Within HSE06 (partly with r2SCAN force constants) + T-matrix and Boltzmann transport, Be on Si's site in 4H-SiC (P63mc) (4H polytype, hexagonal (h) Si site, charge -2, no free-carrier scattering, 1e20 defects/cm³, averaged over directions) (remark: the same calculation in r2SCAN missed its lab check on dopants that give free carriers; the defect's scattering is probably a little low; the change in the bonds probably reaches beyond the atoms calculated) is found to have a phonon thermal conductivity at 300 K with defect-induced force-constant changes but no mass difference of 347 W m-1 K-1.